Simulation summary

formula, space group, case, theory, remark, electron effective mass m* [m_e]
SnSe, I4/m, -, DFT-PBEsol, -, 0.42
C22H12S4, P-1, P = 3 GPa, r2SCAN+D3(BJ), doubtful: the cell isn't fully relaxed, 2.50
hexagonal BN, -, -, MS2, -, 0.53
Lu3YO6, R-3, -, DFT-PBEsol, -, 0.41
Sc2SSe2, R3m, -, HSE06+D3(BJ), -, 0.58
Ag2SiSeTe2, Cmc21, -0.8% (100) biaxial strain, DFT-PBEsol, -, 0.08
Li3AcAs2, P-3m1, -, r2SCAN+SOC, -, 0.33
RbPbBr3, R-3c, -, DFT (LDA), doubtful: the result may have an error that comes from the set-up or the analysis, 0.33
C5H5NO, P41212, P = 2 GPa, MS1, doubtful, 3.11
Ba5N2SeS, Cm, in the Sr5N2SeS lattice, HLE17, -, 0.63
PbGe4S2Te3, Cm, -, DFT-PBEsol, doubtful: the gap is so narrow that the bands may be inverted, 0.10
BeCd2SeTe2, Imm2, -, DFT-PBEsol, -, 0.11